First-principles data

When the (100) spinel ZnFe<sub>2</sub>O<sub>4</sub> surface (Fd-3m) is calculated with the study of adsorption in HSE06 (starting from r2SCAN's structures), the E<sub>ads</sub> of OH (HSE06) is 1.07 eV.